Calculated properties

crystal; functional; remark; reaction energy (each species adsorbed separately) [eV]
WO(C6H6)* dissociation into WO* and C6H6* on W(110); optB88-vdW//rev-vdW-DF2; "this method puts whole depositions too far uphill; an adsorbate's ring lies on the surface, and has nearly left its metal"; 0.49